At the PBEsol on HSE06 geometries level, Cl on O's site next to interstitial H in α-Al2O3 (space group R-3c) (charge +1, spin 1/2, about C1 symmetry, nucleus: Al with 5 O at 1.78 to 2.04 Å, 1 H at 1.83 Å and 1 Cl at 2.26 Å, 1.83 Å from the atom with the most spin) (remark: this charge is never the stable one; the isotropic part lacks core polarization) shows an a_iso(²⁷Al) of -9.60 MHz and a ²⁷Al dipolar hyperfine coupling b (A_∥ = a_iso + 2b) of 5.80 MHz.

At the HSE level, arsenic replacing nitrogen (As(N)) in 2H-AlN (charge +2, spin 1, about Cs symmetry, nucleus: Al with 3 N at 1.84 to 1.86 Å and 1 As at 2.31 Å, 2.31 Å from the atom with the most spin) (remark: the isotropic part lacks core polarization) shows an a_iso(²⁷Al) of -10.7 MHz and a ²⁷Al dipolar hyperfine coupling b (A_∥ = a_iso + 2b) of 1.29 MHz.